r²SCAN+rVV10 gives Cu3PTe4 in I-42m a crystallographic density Dx of 6.03 g/cm^3, an energy relative to competing phases of 59 meV per atom, an E_coh of 3.26 eV atom⁻¹ and a Fermi-level density of states of 0.12 per eV per atom.